Simulation summary

PBE predicts that ZrTiNb2N4 [C2/m] (-1% uniaxial strain along [100]) has a density of states within about 0.2 eV of the Fermi level of 0.333 states/eV per atom, an energy relative to the unstrained cell of 1.079 meV/atom and a uniaxial stress, positive in tension of -3.241 GPa.